| Crystal | Space group | Method | Result |
|---|---|---|---|
| Pd3LaGe2 | P63/mmc, hexagonal | r2SCAN meta-GGA | resistivity times mean free path along worst axis 24.9 ×10⁻¹⁶ Ω m² |
| Au6Hf2Mg | C2/m, monoclinic | r2SCAN meta-GGA | resistivity times mean free path along worst axis 28.0 ×10⁻¹⁶ Ω m² |
| Mg6LaSi2 | P4/mmm, tetragonal | r2SCAN meta-GGA | resistivity times mean free path along worst axis 28.0 ×10⁻¹⁶ Ω m² |
| Ag2Pd6Ni | Fmmm, orthorhombic | r2SCAN meta-GGA | resistivity times mean free path along worst axis 13.3 ×10⁻¹⁶ Ω m²; spin polarisation of current 27 % |
| HfY2N3 | Immm, orthorhombic | r2SCAN meta-GGA | resistivity times mean free path along worst axis 18.3 ×10⁻¹⁶ Ω m² |
| AgPt2RhSc4 | R-3m, rhombohedral | r2SCAN meta-GGA | resistivity times mean free path along worst axis 13.7 ×10⁻¹⁶ Ω m² |
| In3Rh2Ca | Cmcm, orthorhombic | r2SCAN meta-GGA | resistivity times mean free path along worst axis 28.7 ×10⁻¹⁶ Ω m² |
| MnTe2 | R-3m | r2SCAN+rVV10 | resistivity times mean free path along worst axis 25.6 ×10⁻¹⁶ Ω m²; spin polarisation of current 68 % |
| RuLa4SeS2 | P2/m, monoclinic | r2SCAN+rVV10 | resistivity times mean free path along worst axis 33.1 ×10⁻¹⁶ Ω m² |
| Cu2Ag3Se4 | P-1, triclinic | r2SCAN meta-GGA | resistivity times mean free path along worst axis 32.0 ×10⁻¹⁶ Ω m² |
| NbCuZn11 | C2/m | r2SCAN meta-GGA | resistivity times mean free path along worst axis 23.9 ×10⁻¹⁶ Ω m² |
| Pt2Pd8Ir | C2/m, monoclinic | r2SCAN meta-GGA | resistivity times mean free path along worst axis 9.55 ×10⁻¹⁶ Ω m²; spin polarisation of current 24 % |